Simulation summary

PBE run on ordered AlIn₀.₅Ga₀.₅O₃ (space group R3), +1% biaxial strain parallel to (0001) finished: lattice constant a = 5.120 Å, lattice constant c = 13.41 Å, density = 5.474 g/cm³, mean distance to the nearest neighbour = 1.937 Å, shortest distance from Al to its first shell of neighbours = 1.899 Å, longest distance from Al to its first shell of neighbours = 2.023 Å
PBEsol run on Al₅GaP₆ (space group Cm), under uniaxial strain of -1.6% in the [010] direction finished: hole mass (harmonic mean over directions) = 0.316 m_e, energy relative to the unstrained cell = 2.098 meV/atom, uniaxial stress, positive in tension = -2.069 GPa